Simulation summary

krypton–mercury neutral-atom pair in isolation, lowest electronic state found, head-on collision, by centre-of-mass energy; scalar-relativistic LDA (remark: not checked against measurements); apsis of the collision at 1000 eV 0.712 Å; apsis of the collision at 3000 eV 0.519 Å
non-crystalline Si3N4, reaction Si-N + NH3 → Si-NH2 + H-N of one molecule with one Si-N bond, at one 1.8 Å bond picked for a low transition state, with the attacked Si bonded to 4 N, and the leaving N to 3 Si at angles of 114° and 115° to the bond, with the molecule beside it, before it reacts; r²SCAN+rVV10 (remark: a learned potential made the glass; other bonds change too); net atomic charge on the attacked Si (Bader) 3.07 e; Bader charge q(N) of the leaving atom -2.29 e; AIM charge on the nitrogen atom from the reactant molecule -1.50 e; Bader effective charge of the H atom that undergoes transfer 0.42 e
CoSi2 (Fm-3m, No. 225), fluorite-type structure, in shear on (111) along [-1-12], other stresses relaxed; r2SCAN; shear modulus G at small strain 62 GPa
Si (Fd-3m), interstitial Pt at the coherent twin boundary on (111), charge 0, relative to its lowest site in the bulk; PBEsol on rescaled r²SCAN geometries (VASP) (remark: not checked against measurements); segregation energy at a site with 6 silicon neighbours, 1.4 Å from the fault centre -0.195 eV
rutile TiO2 with 2 Ti replaced by Sr and 2 oxygen vacancies in a supercell of 8 formula units, lowest arrangement found, stress-free, space group P1; r²SCAN+rVV10 (remark: not checked against measurements; the rutile cell is probably only metastable; the rutile cell is partly reconstructed; functionals give different forms of the rutile cell); average distance from Ti to its bonded neighbors 1.879 Å; minimum bond length around Ti 1.742 Å; effective number of nearest neighbors around Ti 4.5; largest Ti displacement magnitude u_max from ideal positions 1.45 Å; average distance from Sr to its bonded neighbors 2.518 Å; minimum bond length around Sr 2.398 Å
first transition state encountered when liquid water cleaves the Ge-Si bond of GeHF2-SiH3 (a cluster representing SiGe), 3 further explicit waters, in pure water, associative path; at this point: Ge-O forms and H transfer; B3LYP-D4/C-PCM; r(Ge–Si_leaving) 2.400 Å; imaginary frequency magnitude 98 cm⁻¹; forming Ge–O bond distance 2.141 Å; forming bond–leaving group bond angle 90 °
low-density a-InGaZnO4 (ρ = 5.24 g/cm³), Ga atom (bonded to 4 O at 1.82 to 1.87 Å), defect-free, quenched sample 1; LAK on r²SCAN geometries (remark: such values missed their lab check; a learned potential made the glass); C_Q(⁷¹Ga) 12.7 MHz
single N-for-O substitution in an amorphous oxide with cation composition In:Ga:Zn = 2:3:1, at an O site originally bonded to Ga at 1.91 Å, Zn at 1.95 Å, Zn at 1.98 Å, In at 2.20 Å; HISS (remark: a learned potential made the glass; not checked against measurements, and a related check on crystals missed; a single hole may be bound too weakly; one site in one model); (0/1−) defect level below the bottom of the conduction band 2.01 eV; acceptor ionization energy (0/1−) 1.65 eV
sapphire (Al2O3), substitutional Rh on the Al site (Rh_Al), net spin 1 μB at charge -1 and 2 μB at charge -2; HISS (remark: such values missed their lab check); vertical emission energy for radiative electron capture at charge state -1 0.91 eV; vertical electron photoionization energy of the defect in charge state -2 4.38 eV; vertical emission energy for radiative hole capture at charge state -2 5.06 eV; vertical valence-band-to-defect transition energy, initial charge -1 8.54 eV
Si3H8/δ-Ni2Si(100) (Ni-terminated, axes b < a < c); rev-vdW-DF2 (remark: this method missed its lab check on binding energies; an adsorbate has partly split); G_ads (harmonic), 10 Pa, 200 °C -2.08 eV; G_ads (harmonic), 10 Pa, 300 °C -1.77 eV; G_ads (harmonic), 10 Pa, 400 °C -1.47 eV
chlorine–rhenium neutral-atom pair in isolation, lowest electronic state found, relative to the separate atoms; scalar-relativistic r²SCAN (remark: not checked against measurements; lacks spin-orbit coupling, which matters here); interaction energy at a separation of 1 Å 131.4 eV; interaction energy at a separation of 1.1 Å 82.80 eV; interaction energy at a separation of 1.2 Å 51.90 eV; interaction energy at a separation of 1.3 Å 32.39 eV; interaction energy at a separation of 1.4 Å 19.64 eV; interaction energy at a separation of 1.5 Å 11.19 eV
gas-phase reaction Hf(iBu)Cl3 → HfHCl3 + Me2C=CH2; PBE0-D3(BJ); imaginary frequency of the transition state (absolute value) 245 cm⁻¹; TS C-H bond distance (cleaving bond) 1.803 Å; TS Hf-C bond distance (cleaving bond) 2.430 Å; Hf-H distance of the forming bond at the TS 1.837 Å
amorphous Ga-Zn oxide (Ga:Zn = 1:1), Ga atom (bonded to 4 O; 3.97 Å from the defect) at an O vacancy holding two H (charge +2; as one H on metal and a hydroxyl; the missing O was bonded to 2 Ga and 1 Zn; nearest metals Ga at 1.7 Å, Ga at 2.1 Å, Zn at 2.2 Å, Zn at 3.3 Å and Zn at 3.5 Å); LAK on r²SCAN geometries (remark: such values missed their lab check; a learned potential made the glass); C_Q(⁷¹Ga) 14.5 MHz
single Ca adatom on a free-standing pristine 1H-MoTe2 monolayer; HSE06+rVV10 on r²SCAN+rVV10 geometries (remark: the same calculation in r2SCAN+rVV10 missed its lab check); binding energy at the most stable site, relative to the free atom (positive = bound) 1.39 eV; transition-state energy for penetration relative to the free atom 0.26 eV
(Mg, Sn)-codoped w-GaN with Mg on 4.17% and Sn on 4.17% of cation sites, stress-free, one quasi-random Ga44Mg2Sn2N48 cell, single domain; PBEsol (remark: not checked against measurements); elastic constant C11 329 GPa; elastic constant C12 125 GPa; elastic constant C13 92 GPa; elastic constant C33 360 GPa; elastic constant C44 87 GPa
F_O in amorphous In-Zn oxide (In:Zn = 1:5), mean over sites, Fermi level at the conduction band minimum, against ½F2 and ½O2; HISS (remark: a learned potential made the glass; not checked against measurements); E_form, charge state +1 -0.85 eV
gas-phase dissociative electron attachment e⁻ + AlH2(iBu) → AlH2⁻ + iBu; CCSD(T)//ωB97X-D3(BJ) (remark: not checked against measurements); minimum energy thermochemically required for the reaction at 0 K 2.22 eV
(111)-oriented Cu2O with a clean surface, ligand transfer O* + NbF5 → O-NbF4* + F*, which hands F to a top Cu atom (originally bonded to 1 O), 1.24 nm² cell; transition-state theory on r²SCAN+rVV10 (remark: not checked against measurements; a higher saddle may lie on the way; a ligand has nearly transferred in the adsorbed state; a lower path may exist; a spin crossing wasn't calculated; a surface atom is also pulled from its site; an electron probably moves on adsorption; its electronic state is in doubt; much of the barrier may be the way back from a partly reacted state; other bonds change too; the surface has already gained unpaired spins); log10 of the surface reaction rate constant in s⁻¹ at 150 °C, from the adsorbed state 4.0; log10 of the surface reaction rate constant in s⁻¹ at 250 °C, from the adsorbed state 5.9; log10 of the surface reaction rate constant in s⁻¹ at 350 °C, from the adsorbed state 7.2
a-SiO2 (4.1 OH/nm²), reaction O-[C4H12NSi]* + MoCp2H2 → O-MoH(C5H5)2* + [C4H12NSi]H (MoCp2H2 = bis(cyclopentadienyl)dihydridomolybdenum) at a full inhibitor layer of bis(dimethylamino)dimethylsilane (bound by SiMe2(NMe2)2 + H* → SiC4H12N* + C2H7N; 2.1 per nm²), less one molecule per cell,, 1.45 nm² cell, gas at 10 Pa; transition-state theory on HSE06-D3(BJ)//r²SCAN+rVV10 (remark: not checked against measurements; an unconfirmed saddle; one patch of a glass that a learned potential made; the reference layer relaxed to a lower form; the slab has a lower form; with estimated vibrations); lg(r_net / s⁻¹) per site, competing pathways excluded, T = 150 °C -28.6; lg(r_net / s⁻¹) per site, competing pathways excluded, T = 250 °C -23.2; lg(r_net / s⁻¹) per site, competing pathways excluded, T = 350 °C -19.5
germanium–bromine neutral-atom pair in isolation, lowest electronic state found, spin-unrestricted; scalar-relativistic r²SCAN; expectation value of S² at a separation of 0.25 Å 0.75; expectation value of S² at a separation of 0.3 Å 0.75; expectation value of S² at a separation of 0.35 Å 0.75; expectation value of S² at a separation of 0.4 Å 0.75; expectation value of S² at a separation of 0.45 Å 0.75; expectation value of S² at a separation of 0.5 Å 0.75
Cu on Zr's site in amorphous ZrB2, mean over sites; RPBE on r²SCAN geometries (remark: not checked against measurements; a learned potential made the glass; some hops differ from the host atom's; sites were chosen for an easy hop of the host's atom); impurity–vacancy binding energy with a neighboring V_Zr (positive values mean attraction) 0.20 eV
AlN (P63mc, No. 186), Li interstitial at the (0001) I2 stacking fault, charge +1; r2SCAN; Bader charge of Li at the lowest-energy site in the fault 0.82 e; d_min(Li–X) at the minimum-energy site in the fault, X = any neighbouring atom 1.842 Å; Bader charge of Li far from the fault 0.84 e; shortest interatomic distance to Li at a site far from the fault 1.918 Å
Lu5Ir2 (C2/c, No. 15), r2SCAN structure, axes b < c < a; HSE06; ⟨v_F⟩ 2.75 ×10⁵ m/s
beryllium–ruthenium neutral-atom pair in isolation, lowest electronic state found, relative to the separate atoms; scalar-relativistic r²SCAN (remark: not checked against measurements); interaction energy at a separation of 0.4 Å 724.9 eV; interaction energy at a separation of 0.45 Å 520.6 eV; interaction energy at a separation of 0.5 Å 382.9 eV; interaction energy at a separation of 0.6 Å 219.2 eV; interaction energy at a separation of 0.7 Å 130.4 eV; interaction energy at a separation of 0.8 Å 77.87 eV
ferroelectric orthorhombic (Pca2_1) HfO2 with 1.56% uncompensated oxygen vacancies (per O site), clamped to the polar phase's (111) plane at 0% biaxial strain, in its own lowest orientation, Hf32O63 cell; PBEsol (remark: not checked against measurements); shortest lattice parameter of the pseudocubic cell 5.017 Å; length of the middle pseudocubic axis 5.034 Å; largest pseudocubic lattice parameter 5.225 Å
gas-phase HCl oxidative addition at the iridium center of [Ir(acac)(CO)2] affording [IrH(acac)Cl(CO)2], acac: acetylacetonate; ωB97X-D3(BJ); Cl–H distance in the product (broken bond) 2.79 Å; Cl-H Mayer BO (cleaved bond, product) 0.02; length of the newly formed Ir–Cl bond in the product 2.34 Å; Mayer bond order (MBO) of the newly formed Ir–Cl bond in the product 0.75; length of the newly formed Ir–H bond in the product 1.57 Å; Mayer bond order (MBO) of the newly formed Ir–H bond in the product 0.86
PF2 adsorbed on Co(0001); rev-vdW-DF2 (remark: this method missed its lab check); formation energy relative to HF(g), PH3(g) and H2(g) -2.34 eV
gaseous Li(MeCp), name: (methylcyclopentadienyl)lithium; ωB97M-V without VV10//ωB97X-D3(BJ) (remark: not checked against measurements); isotropic static electronic polarizability 11.8 Å^3
Cu2Al3 (P-3m1, No. 164); rev-vdW-DF2; V/N 14.8 Å3/atom
ZrSi (Cmcm), Zr on Si's site paired with interstitial Si, lowest such form found; RPBE + dilute-defect thermodynamics with r²SCAN vibrations (remark: not checked against measurements); log10 of the equilibrium defect site fraction (per lattice site) at 400 °C, on-stoichiometry -52.9; lg c_d at thermal equilibrium, 400 °C, +0.2 at.% Si off stoichiometry, c_d per lattice site -61.3; lg c_d at thermal equilibrium, 400 °C, +0.2 at.% Zr off stoichiometry, c_d per lattice site -40.0
the aqueous equilibrium [WO2(OH)2(H2O)2] + C3H6O3 ⇌ [WO(C3H4O3)(OH)2(H2O)] + 2 H2O, ligand, in any protonation state: L-lactate; r²SCAN-D4/SMD//B3LYP-D4 with 12 explicit outer waters (remark: not checked against measurements, and ωB97M-V/SMD's mean absolute error on binding constants is 1.8 log units); log K at 25 °C 2.8
solid Rh(C13H19)(cod) (C13H19 has SMILES C=C(C)[CH-]C1=CCC2CC1C2(C)C), molecular crystal, space group P21, 4 formula units per primitive cell, hypothetical packing copied from the Ir analogue; rev-vdW-DF2 (remark: this method missed its lab check on differences between like compounds; this functional's sublimation energies depend on the pseudopotentials); ΔE_sub (static, no vibrations) 122.2 kJ mol⁻¹; approximate solid-to-gas enthalpy change at 298 K (static energy change − 2RT) 117.3 kJ mol⁻¹; cohesive energy of the crystal relative to unrelaxed molecules 126.1 kJ mol⁻¹; intramolecular energy change on going from the crystal conformation to the relaxed gas-phase conformation -3.8 kJ mol⁻¹